[HSE06 on r2SCAN geometries] amorphous InGaZnO4 of low density (5.24 g/cm³), O atom (bonded to 1 In and 2 Zn; 3.20 Å from the defect) at an O vacancy holding one H (charge -1; as H on metal; the missing O was bonded to 2 In and 2 Zn; nearest metals Zn at 2.1 Å, In at 2.2 Å, In at 2.3 Å, Zn at 2.3 Å and Ga at 3.4 Å) (remark: such values missed their lab check; a learned potential made the glass; it may ionize in a larger cell; metals trap two of the electrons, and in HSE06 such forms are almost never as stable as charge +1): quadrupole coupling C_Q of ¹⁷O = 4.68 MHz